We ran r²SCAN on a (110)-oriented surface of Ir2La3Ca2 (C2/m) (7.5 Å film) and found that its mean nearest-neighbor separation is 2.792 angstrom, its film thickness t from the outermost nuclear positions is 6.074 angstrom and its closest atom–atom distance is 2.683 angstrom.
When a fluorine dopant on a boron site in hexagonal HfB2 (1 in 16) is calculated with DFT-LDA (remark: doubtful: it includes the strain energy of another functional's geometry), the substitution energy is 2.89 eV.
We ran DFT-LDA on a (100)-oriented surface of Pt2PuSi2 (P4/nmm) (8.4 Å film) (remark: not the ground state) and found that its DOS near E_F (about ±0.2 eV) is 2.423 states/eV per atom, its spin polarization around the Fermi energy is 82.41 % and its largest on-site spin moment is 5.072 Bohr magnetons.
We ran r²SCAN+D3(BJ) on a sheet of Sn3ZnO4 (Amm2) (1 layer) (remark: doubtful) and found that its electron effective mass is 0.92 m0.
When a (110)-oriented surface of Cd2OSe (Cmc21) (10.8 Å film) is calculated with HSEsol (remark: doubtful: this k-mesh is coarse for a metal), the ionization energy is 6.21 eV.
When a neutral zirconium-on-hafnium antisite defect (5-fold site) in a sheet of ZrHf4S8Te2 (30-atom cell) is calculated with MS0, the CBM depth below vacuum is 4.97 eV.
We ran HSE on a (001)-oriented surface of Pd4CaP2 (P42/mnm) (5.5 Å film) (remark: doubtful: it includes the strain energy of another functional's geometry) and found that its specific surface energy is 1.19 J m⁻².
When a (11-20) film of LaZrPd2Sb2 (about 9 Å thick (on the ordered crystal's own axes), with Gd for the outermost La) is calculated with GGA-PBEsol, the magnetic moment is 0.65 Bohr magnetons per atom.